Simulation summary

* SiO₂ on (1-100) 4H-SiC, O atom (bonded to 2 Si at 1.63 to 1.65 Å with an angle of 123°; 3.4 Å from the defect's centre; 0.3 Å into the amorphous SiO2 from the interface) at interstitial H (charge 0; spin moment 1 μB; 0.1 Å into the 4H-SiC from the interface) in a stack: PBEsol ΔSCF on HSE06 geometries (remark: atoms' shifts narrowly missed their lab check; one small model of the interface; the mean of any spin-split line) O 1s chemical shift from the average binding energy in the bulk-like region of the amorphous SiO₂ in the absence of the defect -0.68 eV
* hydroxylated monoclinic HfO2(-111), with 2.3 terminal OH and 2.3 bridging OH per nm², band of the O-H stretch of weakly hydrogen-bonded OH bonded to Hf (one mode per cell) at the reacting site after the step O-H* + RuCp2 → O-Ru(C5H5)* + CpH, 1.3 nm² cell: r2SCAN+rVV10 (remark: such values missed their lab check in r2SCAN+rVV10; the product may have lower forms) vibrational frequency in the harmonic approximation 3774 cm^-1, ν̃_harm with H replaced by ²H 2746 cm^-1
* reaction Ni(CO)₄* → Ni(CO)₃* + CO* on Al/Ni-terminated NiAl(110) precovered with 10.7 H per nm², cell cross-section 0.94 nm^2: r2SCAN+rVV10//rev-vdW-DF2 (remark: the same calculation in rev-vdW-DF2 missed its lab check on clean surfaces' barriers; the saddle has no imaginary mode on a rigid slab; the layer rearranges into a higher form than its reference, and a lower one may exist; the clean surface was searched harder than the layer; the clean surface's value is doubtful) change in apparent activation energy relative to the clean surface, both measured from the gas phase 1.54 eV
* GaSb (F-43m) with Mg on 3.12% of the Ga sites (5.5×10²⁰ cm⁻³), periodic array of neutral dopants, at the undoped r2SCAN+rVV10 lattice, no spin-orbit coupling: LAK on r2SCAN geometries (remark: not checked against measurements) dopant-induced VB edge shift (host-core reference) 0.057 eV, band-unfolding weight of the VBM state 98 %, percentage contribution of magnesium to the valence band maximum (VBM) 0.3 %, EC(doped) − EC(undoped) with the host cores aligned 0.068 eV, fraction of spectral weight preserved at the conduction band edge 92 %, fraction of the conduction band edge state on magnesium 0.1 %
* a regular Al-O bond near the interface of Al2O3 on 4H-SiC(0001), 1.3 Å into the amorphous Al2O3 from interface 1, the Si face, (0001), of 4H-SiC against Al2O3, total charge 0, reaction: Al-O + H2O → Al-OH + H-O: DFT-r2SCAN (remark: one path at one site in one model; an end point may not be fully relaxed; not checked against measurements) forward energy barrier 1.22 eV, reverse energy barrier 0.21 eV, reaction energy ΔEr (EFS − EIS) 1.00 eV
* zinc-blende boron nitride, Be–vacancy complex (Be_B–V_N), charge -1, spin 1/2, about Cs symmetry, nucleus: B with 4 N at 1.54 to 1.57 Å, 2.48 Å from the atom with the most spin, mean of 2 alike: r2SCAN on HSE06 geometries ¹¹B quadrupolar coupling constant CQ -0.27 MHz, Voronoi spin population of the atom 0.018 electrons
* Ga₂O₃ in the amorphous phase, H atom (of a hydroxyl; nearest O at 0.979 and 1.91 Å; its O has Ga at 2.05 Å (which has 6 O), Ga at 2.12 Å (5 O), Ga at 2.19 Å (5 O)) at interstitial H (charge +1; as a hydroxyl; nearest metals Ga at 2.5 Å, Ga at 2.5 Å, Ga at 2.6 Å, Ga at 2.8 Å and Ga at 2.8 Å): DFT-r2SCAN (remark: such values missed their lab check, which had only other elements; a learned potential made the glass) nuclear quadrupole coupling constant C_Q of ²H 0.253 MHz, asymmetry ηQ of the quadrupole coupling tensor 0.03
* iridium (Fm-3m, no. 225), gallium atoms randomly occupying iridium lattice sites, 12.0 for every 100 atomic sites of the perfect crystal: r2SCAN on PBEsol geometries density of states at the Fermi level 0.81 states/(eV atom)
* zinc-blende cadmium(II) telluride, I dopant on a Te site, each chemical potential set to the energy per atom of the pure element: DFT-HSE06 (remark: not checked against measurements) formation energy with the Fermi level at midgap 0.02 eV, favored charge state for the Fermi level at the gap center 1 e, charge-state +1 formation energy (EF at the VB maximum) -0.77 eV
* amorphous Ga-Zn mixed oxide with a molar Ga-to-Zn ratio of 5:1, O atom (bonded to 3 Ga; 1.91 Å from the defect) at an O vacancy (charge 0; the missing O was bonded to 3 Ga; nearest metals Ga at 1.2 Å, Ga at 1.7 Å, Ga at 2.6 Å, Ga at 3.1 Å and Ga at 3.1 Å): DFT-r2SCAN (remark: not checked against measurements; a learned potential made the glass; includes a lasting rearrangement of the glass; with the core hole its sign may differ) initial-state O 1s core-level binding energy shift relative to the O average in the defect-free film 0.08 eV, initial-state O 1s core-level binding energy shift relative to the same atom in the defect-free structure 0.33 eV
* amorphous In-Ga-Zn oxide (In:Ga:Zn = 1:1:4), O atom (bonded to 3 Zn; 3.92 Å from the defect) at interstitial H (charge -1; as a hydroxyl; nearest metals Zn at 2.4 Å, Ga at 2.6 Å, Zn at 2.6 Å, Ga at 2.7 Å and Zn at 2.8 Å): HSE06 on r2SCAN geometries (remark: such values missed their lab check; a learned potential made the glass; the structure isn't a minimum in HSE06; it may ionize in a larger cell; metals trap two of the electrons, and in HSE06 such forms are almost never as stable as charge +1; includes a lasting rearrangement of the glass) NQCC C_Q for ¹⁷O 4.68 MHz
* H on one N site 0.8 Å below the N-terminated ε-TaN(10-11) surface, H off-centre in the vacancy, vacancy formation energy included: BEEF-vdW on rescaled rev-vdW-DF2 geometries (remark: the same calculation in rev-vdW-DF2 missed its lab check on pure metals) substitution energy (H taken from gaseous ½ H2, N returned to gaseous NH3 minus 3/2 H2) 1.20 eV, segregation energy relative to the equivalent site 4.8 Å below the surface (negative if this site is favored) -1.65 eV